detailed balance with unit sticking on r2SCAN+rVV10//rev-vdW-DF2 gives H₂O on Al-terminated Al₃Ta(110) (remark: the same calculation in rev-vdW-DF2 missed its lab check on binding energies) a log10 of the desorption rate constant in s⁻¹ at 200 °C of 8.9, a log10 of the desorption rate constant in s⁻¹ at 300 °C of 10.0 and a log10 of the desorption rate constant in s⁻¹ at 400 °C of 10.6.
r2SCAN+rVV10 gives aniline adsorbed on TiN(111), with a full layer of O in the places of the next N, and H on one O in three (associative (non-dissociative) adsorption at 1.08 nm⁻²) (remark: an idealized termination) an adsorbate charge state from Bader charge analysis (net charge, electron gain negative) of 0.10 e and a change in work function on adsorption (ΔΦ) of -0.62 eV.
ωB97X-D3(BJ) gives the transition state of the gas-phase reaction HfCpCl3 + Si(OH)(CH3)(OSiH3)2 → Hf(OSi(CH3)(OSiH3)2)Cl3 + CpH (singlet path; second reactant: a molecular model of a silanol beside a methyl; surface modeled: a low-k organosilicate) (remark: another of the model's groups binds in the highest saddle, which may lie too low) a modulus of the imaginary frequency ω‡ of 1269 cm^-1, an additional inter-reactant Hf–Si bond distance of 3.52 angstrom, a Mayer bond order of the additional Hf–Si bond between the two reactants of 0.14, an additional inter-reactant Hf–H bond distance of 2.32 angstrom, a Mayer bond order of the additional Hf–H bond between the two reactants of 0.19 and a q_Hirshfeld (first reactant fragment) of -0.01 e.
r2SCAN+rVV10 gives a 3-atom W cluster on W(110), with half a layer of O in threefold hollows (2×1) (putative ground state, reactive adsorption included) (remark: this method missed its lab check; it reacts with the surface, and a lower structure may well be missing) a −E_form per atom of the adsorbed cluster, relative to isolated adatoms (positive = stable) of 1.29 eV, a formation energy per metal atom (reference: bulk metal) of 1.24 eV and an E_b = (E_slab + n E_atom − E_cluster/slab)/n of 7.11 eV.